Simulation summary

[HSE06 hybrid DFT] MgO [Fm-3m], technetium atom occupying a magnesium lattice site (Tc_Mg), charge +1, spin 1, about D4h symmetry, nucleus: Tc with 6 O at 2.05 to 2.12 Å, part of the defect and with the most spin: net spin on the atom (in its Voronoi cell) = 1.639 electrons, net s spin on the atom (in its PAW sphere) = 0.006 electrons, net p spin on the atom (in its PAW sphere) = 0.004 electrons, net d spin on the atom (in its PAW sphere) = 1.527 electrons, net f spin on the atom (in its PAW sphere) = 0.001 electrons